| Compound | System | Method | Remark | Preferred charge state for a Fermi level at the valence band top of amorphous In3GaZn2O8 [e] | q at EF = E_CBM of amorphous In3GaZn2O8 [e] |
|---|---|---|---|---|---|
| extra O atom at an interstitial site near the amorphous HfO2/amorphous In3GaZn2O8 interface | within the a-In3GaZn2O8 film, 4.3 Å away from interface no. 2, (2 In, 2 Zn)-coordinated at net charge +2, (3 In, 1 Zn)-coordinated at net charge -2 | HSE | one site in one model; shallow levels aren't counted; includes a wider rearrangement of the stack; the defect moves or rebonds away from this site; its depth differs with its charge | 2 | -2 |